am-InGaZnO4, O atom (bonded to 3 In and 1 Zn; 3.35 Å from the defect) at interstitial H (charge -1; as H on metal; nearest metals Zn at 1.6 Å, Zn at 1.7 Å, Zn at 3.0 Å, Ga at 3.1 Å and Zn at 3.2 Å) | HSE06 on r2SCAN geometries (remark: such values missed their lab check; a learned potential made the glass; usually not the lowest form at this charge) | ¹⁷O NMR quadrupolar coupling parameter C_Q 2.76 MHz